PBE run on Ti2CoNiSi8 (space group Cmmm), neutral nickel on the silicon site (next to 2 Co, 4 Si and 2 Ti), 24 atoms per supercell, pure elements as reference finished: formation enthalpy = 0.82 eV
PET-OMat-S (machine-learned potential) run on MgTiCu2 (space group P4/mmm), (110) facet, t_film = 8.8 Å finished: specific surface energy = 1.36 J/m2
HSE06 run on ordered MoSe0.5Te1.5 (space group Pmn21), two-dimensional (2D) nanosheet, 2-layer finished: calculated minimum direct energy gap = 1.347 eV
r2SCAN run on TaAsBr (space group R3m), sheet, 1 layer (remark: doubtful) finished: work function = 3.99 eV
PBE run on ordered Ga0.5Al0.5P (space group R3m), nickel substituting for aluminum, 1 out of 7 finished: lattice constant a = 3.877 Å, c-axis lattice parameter = 18.98 Å, average distance from the dopant site to its 4 nearest neighbors = 2.264 Å, relative change in volume per atom = -1.328 %
PET-MAD-S 1.6 (machine-learned potential) run on Ta6C2N (space group P312) finished: volume = 13.6 Å³ per atom
SevenNet-l3i5 (machine-learned potential) run on ordered Hf0.5Zr0.5N (space group P4/mmm), tungsten substituting for hafnium, 1 out of 8 finished: substitution energy E_sub = 4.36 eV
PBE run on AgTe2Se (space group I4/mmm) finished: formation enthalpy = -0.03 eV atom⁻¹
PBE0 run on ordered In0.6Ga0.4P0.6As0.4 (space group Imm2), (010) facet, t_film = 4.0 Å finished: calculated energy gap = 2.85 eV
mBJ run on ordered Zn0.25Cd0.75Ge0.5Si0.5O3 (space group P1) finished: average electron effective mass = 0.34 m₀
PBE run on CuTe (space group Fm-3m), (110) surface, 3.8 Å film (remark: doubtful: it includes the strain energy of another functional's geometry) finished: specific surface energy = 0.42 J/m2
rev-vdW-DF2 run on NiIBr (space group R3m), two-dimensional (2D) nanosheet, 4-layer finished: net spin moment = 0.66 μB per atom
PET-OMAD-S (machine-learned potential) run on delafossite PdCoO2 (space group R-3m) finished: volume = 10.1 Å³ per atom
HSE06@PBE run on rock-salt RbH (space group Fm-3m), (110) surface, 10.5 Å film finished: electron affinity χ = 0.77 eV
PBE run on MgCdZn2S4 (space group P3m1), (11-20) surface, 6.0 Å film finished: specific surface energy = 0.41 J/m2
PBE run on Ru2CoNi3Al6 (space group Cmmm) (remark: without LO-TO splitting) finished: top zone-centre optical mode = 390 cm^-1